Simulation summary

compound	space group	case	theory	remark	result
cubic trinickel silicide	No. 221	interstitial chlorine, another low-energy configuration, Cl with 6 Ni and 2 Si neighbors and 1.24 Å from the closest Ni site of the perfect crystal, host Ni pushed off-site	r2SCAN	not checked against measurements; the small cell strains the interstitial, raising its energy	relative energy (above r2SCAN's most stable site, which has Cl next to 6 Ni; without zero-point energy) 0.03 eV
orthorhombic iridium monosilicide	No. 62	interstitial phosphorus, a further low-energy defect structure, host Si dislodged to an off-lattice position by P taking its site, 6 Ir and 2 Si around the P atom, which lies 0.14 Å from the closest ideal Si site	r2SCAN	not checked against measurements; the lowest interstitial has a host atom off its site, which may take a high barrier to reach	relative energy (above r2SCAN's most stable site, which has P next to 6 Ir and 2 Si, host Si displaced off the lattice sites; without zero-point energy) 0.04 eV
orthorhombic titanium disilicide	No. 63	interstitial carbon, another low-lying configuration, carbon surrounded by 3 silicon and 2 titanium atoms, 1.77 Å from the nearest titanium position in the pristine host	r2SCAN	not checked against measurements	relative energy (above r2SCAN's most stable site, which has C next to 3 Si and 2 Ti; without zero-point energy) 0.15 eV
NbAl3	I4/mmm	interstitial Cl, another low site, Cl next to 5 Al and 1 Nb, host Al displaced off the lattice sites, 1.43 Å from the nearest ideal Al site	PBEsol on rescaled r2SCAN geometries	not checked against measurements	relative energy (above r2SCAN's most stable site, which has Cl next to 5 Al and 1 Nb; without zero-point energy) 0.01 eV